Simulation summary

BiAlPt2Zr2 (110) in I-42d (8.9 Å thick layer) was studied in PBEsol, where its calculated band gap equals 0.0 eV.

The neutral copper vacancy (8-fold site) in Al2Cu3Y in Cmmm (36-atom host supercell) was studied in r²SCAN, where its mean outward shift of the defect site's first shell of neighbours equals -0.029 Å and its largest shift of a host atom equals 0.059 Å.